First-principles data

At the rev-vdW-DF2 level, the step CH3CH2I* → CH2CH2I* + H* on p-cymene-precovered Ru(0001) (0.6 p-cymene/nm²) (1.59 nm² cell, cymene: p-cymene) (remark: the saddle is mainly another motion than the bond's breaking; a reactant or product has no intact minimum; further bonds break past the saddle) shows a C-H distance in the transition state (breaking bond) of 1.17 Å, a magnitude of the transition state's imaginary frequency (rigid slab) of 97 cm-1, a net Bader charge on the adsorbate in the transition state of -0.06 e and a zero-point correction to the forward barrier of -0.09 eV. At the rev-vdW-DF2 level, the reaction Rh(EtCp)(cod)* → Rh(cyclo[CCH2CH2CHCHCH2CH2CH])(EtCp)* + H* on Rh(211) precovered with 1.1 (EtCp) per nm² (1.78 nm² cell, cod: 1,5-cyclooctadiene) (remark: DFT didn't follow the whole path) shows a C-H distance in the transition state (breaking bond) of 1.55 Å, a magnitude of the transition state's imaginary frequency (rigid slab) of 763 cm-1, a net Bader charge on the adsorbate in the transition state of -0.46 e and a zero-point correction to the forward barrier of -0.19 eV. According to rev-vdW-DF2, the decomposition of surface-bound CH2NCH to surface-bound CHNCH and hydrogen adatom on Pt(111) has a C-H distance in the transition state (breaking bond) of 1.56 Å, a magnitude of the transition state's imaginary frequency (rigid slab) of 835 cm-1, a net Bader charge on the adsorbate in the transition state of 0.05 e and a zero-point correction to the forward barrier of -0.17 eV. According to rev-vdW-DF2, the reaction Ir(C2H4)2(acac)* → Ir(CH3C(O)CC(CH3)O)(C2H4)2* + H* on Ir(211) precovered with 7.7 CO per nm² (1.82 nm² cell, acac: acetylacetonate) has a C-H distance in the transition state (breaking bond) of 1.51 Å, a magnitude of the transition state's imaginary frequency (rigid slab) of 626 cm-1, a net Bader charge on the adsorbate in the transition state of 0.31 e and a zero-point correction to the forward barrier of -0.21 eV.